{"formula": "ordered Cs0.5Rb0.5PdCl3", "sg": "Fm-3m, #225", "case": "double counting: following, kelvin: 600", "xc": "PBEsol+DMFT at 600 K", "magnetic-ion PDOS normalized to the total DOS at the poorer DMFT gap edge (0 when the gap is absent or determined by a wide band) [%]": 0.0}
{"formula": "AgCrOF5", "sg": "Cm", "xc": "HSE06", "calculated E_g [eV]": 2.13}
{"formula": "Rb2Na3(N3)5", "sg": "P-1", "xc": "r²SCAN", "formation energy from the elements [eV per atom]": -0.13}
{"formula": "IrTe6Br3", "sg": "R-3c, #167", "case": "gap: HSE06, wavelength: 589, thickness: 500", "xc": "PBE with spin-orbit coupling, by independent particles and with the shift to HSE06's gap, at long wavelengths", "long-wavelength refractive index (IPA + SOC)": 3.44, "zero-frequency IPA birefringence including spin–orbit interaction": 0.361}
{"formula": "CaV3O7", "sg": "Pnma", "xc": "r2SCAN+U", "formation energy from the elements [eV per atom]": -2.72}
{"formula": "PtBS3", "sg": "P-31m", "xc": "r²SCAN", "formation energy from the elements [eV per atom]": -0.44}
{"formula": "rhombohedral barium bismuthate", "xc": "r2SCAN+rVV10", "volumetric mass density [g/cm³]": 7.99, "cohesive energy (E_coh) [eV per atom]": 4.73, "measured": "BaBiO3 (orthorhombic): density = 7.88 g/cm³"}
{"formula": "V2SiB2", "sg": "P-6m2, #187", "xc": "r²SCAN", "volumetric mass density [g/cm³]": 5.01, "energy relative to competing phases [meV/atom]": 84, "cohesive energy (E_coh) [eV per atom]": 5.95, "electronic density of states at the Fermi level N(E_F) [per eV per atom]": 0.45}
{"formula": "CuZn4As3", "sg": "Cm, #8", "xc": "r2SCAN+rVV10", "formation energy from the elements [eV per atom]": -0.11}
{"formula": "RbScO2", "sg": "P-6m2, #187", "xc": "HSE06", "formation energy from the elements [eV per atom]": -2.50}
{"formula": "LiMnSi2O6", "sg": "Cmc21, #36", "xc": "r2SCAN+U+rVV10", "site magnetic moment (max.) [μB]": 3.24, "μ_0M [T]": 0.00, "energy gain of the FM state over the most stable alternative spin configuration [meV per magnetic atom]": -3}
{"formula": "Hg4F9", "sg": "R-3m, #166", "xc": "r²SCAN", "magnetic moment [μB/atom]": 0.00}
{"formula": "CdTi2Cl6", "sg": "C2, #5", "xc": "r2SCAN+U+rVV10", "volumetric mass density [g/cm³]": 3.26, "energy relative to competing phases [meV/atom]": 58}
{"formula": "Na2NiTiO4", "sg": "P2/m, #10", "xc": "r2SCAN+U", "formation energy from the elements [eV per atom]": -2.30}
{"formula": "K4P2O7", "sg": "P63/mmc", "xc": "r²SCAN", "volumetric mass density [g/cm³]": 2.43, "energy relative to competing phases [meV/atom]": 23, "cohesive energy (E_coh) [eV per atom]": 4.74, "measured": "K4P2O7 (phase not stated): density = 2.33 g/cm³"}
{"formula": "Pd3Ge", "sg": "Cmcm, #63", "xc": "r²SCAN", "magnetic moment [μB/atom]": 0.00}